Calculated properties

formula & space group & case & functional & result \\
\hline
Rb$_{2}$PdF$_{3}$Cl & Amm2 & applied [001]–[010] shear of +6.75% & r2SCAN & E$_{strain}$ 4.276 meV per atom; τ$_{shear}$ 0.907 GPa \\
CsKRb$_{2}$Li$_{4}$Te$_{4}$ & I4mm & under biaxial strain of -1.5% in the (001) plane & PBEsol & E$_{strain}$ 1.519 meV per atom; average in-plane normal stress (+ tensile, − compressive) -0.521 GPa \\